{"formula": "TiMoC", "sg": "R3m", "case": "B substituting for C (site 2 of 2), 1 in 8", "xc": "r2SCAN+SOC", "remark": "doubtful: it includes the strain energy of another functional's geometry", "ΔE_sub [eV]": 0.7}